Computed values

Compound  Symmetry  Case  Method  Remark  Result
GeP₄SiZn₂  I4̄  point defect Hᵢ, in the growth regime where the defect forms most readily  r2SCAN with HSE06 band edges  -  formation energy at the VBM for charge state +1 0.79 eV; formation energy at the VBM for charge state -1 3.28 eV
4H-silicon carbide  P6₃mc  V(Si)–Ti(Si)  HSE06  Ti_Si–v_Si(+1) can rearrange into a lower defect; Ti_Si–v_Si can rearrange into a lower defect; v_Si can rearrange into a lower defect  complex binding energy (Fermi level at the valence band maximum, > 0 is attractive) -0.02 eV
Li₃O₆SbZn₂  C2/m  point defect Zn(Sb)  r2SCAN with HSE06 band edges  further charges may be stable  transition level ε(2−/3−) measured from the VBM 2.21 eV; transition level ε(2−/3−) measured down from the CBM 2.33 eV
EuPt₂Si₂  P4/nmm  neutral point defect V(Si), 2b position, fractional coordinates (0.75, 0.25, 0.5), silicon-rich conditions  r2SCAN  -  unrelaxed E_form 1.66 eV; total moment difference (final − initial) 0.0 Bohr magnetons